{"formula": "hydroxylated α-cristobalite SiO2(101) (single silanols, 4.9 OH/nm²)", "case": "reaction O-AlCl2* + H2O2 → O-AlCl(OOH)* + HCl (co-reactant's ligand exchange; following O-H* + AlCl3 → O-AlCl2* + HCl; the grafted Al is bonded to one O and one OH of the surface), 1.63 nm² supercell", "xc": "r²SCAN+rVV10", "saddle-point distance R(H···Cl) of the bond formed in the reaction [Å]": 1.79, "saddle-point distance R(Al···O) of the bond formed in the reaction [Å]": 1.87, "TS bond length of the scissile O-H bond [Å]": 1.04, "TS bond length of the scissile Al-Cl bond [Å]": 2.94}
{"formula": "hydroxylated rutile SnO2(110), with 4.7 terminal OH and 4.7 bridging OH per nm²", "case": "reaction O-H* + O-SnCl3* → (O)2SnCl2* + HCl (later ligand exchange; following O-H* + SnCl4 → O-SnCl3* + HCl; the grafted Sn is bonded to one O and one OH of the surface), 1.29 nm² cell", "xc": "r²SCAN+rVV10", "remark": "sensitive to the slab's thickness", "R(H-Cl) in the transition-state geometry, new bond [Å]": 1.41, "TS bond length of the O–H bond that is cleaved [Å]": 1.43, "TS bond length of the Sn–Cl bond that is cleaved [Å]": 2.93, "lower bound on ν_imag at the transition state [1/cm]": 240}